Within ωB97M-V//ωB97X-D3(BJ), gaseous SnH(NH2)2 (name: diamidohydridotin) is found to have a Sn 5p character of the vertically ionized orbital of 38 %, a N 2p character of the vertically ionized orbital of 31 %, a Sn 5s character of the vertically ionized orbital of 19 %, a H 1s character of the vertically ionized orbital of 9 % and a r_rms (ionized orbital, vertical ionization) of 1.9 Å.
gaseous SnHEt2 (name: diethylhydridotin) was studied in ωB97M-V//ωB97X-D3(BJ), where its Sn 5p character of the vertically ionized orbital equals 66 %, its C 2p character of the vertically ionized orbital equals 12 %, its Sn 5s character of the vertically ionized orbital equals 12 %, its H 1s character of the vertically ionized orbital equals 7 % and its r_rms (ionized orbital, vertical ionization) equals 1.9 Å.
gaseous SnH2I (name: dihydridoiodotin) was studied in ωB97M-V//ωB97X-D3(BJ), where its Sn 5p character of the vertically ionized orbital equals 53 %, its I 5p character of the vertically ionized orbital equals 19 %, its Sn 5s character of the vertically ionized orbital equals 14 %, its H 1s character of the vertically ionized orbital equals 11 % and its r_rms (ionized orbital, vertical ionization) equals 2.0 Å.
Within ωB97M-V//ωB97X-D3(BJ), gaseous SnI (name: tin monoiodide) is found to have a Sn 5p character of the vertically ionized orbital of 86 %, an I 5p character of the vertically ionized orbital of 11 % and a r_rms (ionized orbital, vertical ionization) of 2.0 Å.
Within ωB97M-V//ωB97X-D3(BJ), gaseous SnCp (name: (cyclopentadienyl)tin) is found to have a Sn 5p character of the vertically ionized orbital of 86 %, a C 2p character of the vertically ionized orbital of 12 % and a r_rms (ionized orbital, vertical ionization) of 2.1 Å.
gaseous SnH(OH)2 (name: hydridodihydroxotin) was studied in ωB97M-V//ωB97X-D3(BJ), where its Sn 5p character of the vertically ionized orbital equals 37 %, its O 2p character of the vertically ionized orbital equals 23 %, its Sn 5s character of the vertically ionized orbital equals 22 %, its H 1s character of the vertically ionized orbital equals 13 %, its contribution from outside the free atoms' occupied shells to the orbital emptied by vertical ionisation equals 5 % and its r_rms (ionized orbital, vertical ionization) equals 1.8 Å.
gaseous Sn(acac) (name: (acetylacetonato)tin) was studied in ωB97M-V//ωB97X-D3(BJ), where its Sn 5p character of the vertically ionized orbital equals 90 %, its O 2p character of the vertically ionized orbital equals 5 % and its r_rms (ionized orbital, vertical ionization) equals 2.0 Å.
gaseous SnF (name: tin monofluoride) was studied in ωB97M-V//ωB97X-D3(BJ), where its Sn 5p character of the vertically ionized orbital equals 92 %, its F 2p character of the vertically ionized orbital equals 4 % and its r_rms (ionized orbital, vertical ionization) equals 1.8 Å.
Within ωB97M-V//ωB97X-D3(BJ), gaseous SnMeF (name: fluoro(methyl)tin) is found to have a Sn 5p character of the vertically ionized orbital of 33 %, a C 2p character of the vertically ionized orbital of 31 %, a Sn 5s character of the vertically ionized orbital of 21 %, a F 2p character of the vertically ionized orbital of 6 % and a r_rms (ionized orbital, vertical ionization) of 1.9 Å.
gaseous SnEt2 (name: diethyltin) was studied in ωB97M-V//ωB97X-D3(BJ), where its Sn 5p character of the vertically ionized orbital equals 44 %, its C 2p character of the vertically ionized orbital equals 25 %, its Sn 5s character of the vertically ionized orbital equals 18 %, its H 1s character of the vertically ionized orbital equals 7 % and its r_rms (ionized orbital, vertical ionization) equals 2.0 Å.
gaseous SnMe(CF3) (name: methyl(trifluoromethyl)tin) was studied in ωB97M-V//ωB97X-D3(BJ), where its Sn 5p character of the vertically ionized orbital equals 42 %, its Sn 5s character of the vertically ionized orbital equals 22 %, its C 2p character of the vertically ionized orbital equals 20 %, its F 2p character of the vertically ionized orbital equals 6 % and its r_rms (ionized orbital, vertical ionization) equals 1.9 Å.
gaseous Sn(allyl) (name: (allyl)tin) was studied in ωB97M-V//ωB97X-D3(BJ), where its Sn 5p character of the vertically ionized orbital equals 89 %, its C 2p character of the vertically ionized orbital equals 6 % and its r_rms (ionized orbital, vertical ionization) equals 1.9 Å.